Simulation summary

When monoclinic ordered Sn₀.₂Si₀.₄Ge₀.₄ in Cm is calculated with HSE12s, the volume is 23.7 Å3/atom.
We ran HSE06 hybrid DFT on Y2Ir2Zn in Immm and found that its calculated bandgap energy is 0.00 eV.